Within ωB97M-V/SMD//B3LYP-D4, the TS2 structure for aqueous-phase Ge–Si scission of Ge(SiH₃)(OH)₂-SiH₃ (a molecular model of SiGe) by the OH⁻ anion (1 further explicit water, etchant at 1 mol/L, associative path; at this point: Ge-Si breaks) is found to have a Ge-Si Wiberg bond order (bond to the leaving group) of 0.16, an intrinsic atomic orbital charge on the central Ge of 1.28 e and an intrinsic atomic orbital charge on the leaving Si of -0.26 e. Within ωB97M-V/SMD//B3LYP-D4, the third transition state in the aqueous oxidation of the Ge-Si bond of GeH2(SiH3)-SiH3 (a cluster model of SiGe) by HO2⁻ (4 further explicit waters, etchant at 1 mol/L, multistep oxidation; at this point: Ge-O forms, O-O breaks and H transfer) is found to have a Ge-Si Wiberg bond order (bond to the leaving group) of 0.25, an intrinsic atomic orbital charge on the central Ge of -0.35 e, an intrinsic atomic orbital charge on the leaving Si of 0.89 e and a Ge-O Wiberg bond order (forming bond) of 0.06. the first transition state in the aqueous oxidation of the Ge-Si bond of GeH(SiH3)2-SiH3 (a cluster model of SiGe) by H2O2 with F⁻ (3 further explicit waters, etchant at 1 mol/L, its parts already together, multistep oxidation; at this point: Si-F forms) was studied in ωB97M-V/SMD//B3LYP-D4, where its Ge-Si Wiberg bond order (bond to the leaving group) equals 0.87, its intrinsic atomic orbital charge on the central Ge equals -0.19 e and its intrinsic atomic orbital charge on the leaving Si equals 0.59 e.